Task: estimate the r2SCAN result for LuO6PSr2 (Fm-3m, #225).
Answer: volume 12 Å³/atom

Q: What does PET-OMAD-S (machine-learned potential) give for Ba6Ca3Mg2Sr (Imm2, #44)?
A: The volume is 44 Å³/atom.